Calculated properties

formula	symmetry	functional	a [Å]	unit-cell parameter b [Å]	c-axis lattice parameter [Å]	mass per unit volume [g/cm³]	avg. NN distance rNN [Å]	minimum distance from S to its nearest neighbors [Å]
Ag2CaSiS4	Pmn2_1	DFT-r2SCAN	8.524	6.729	6.457	3.695	2.301	2.123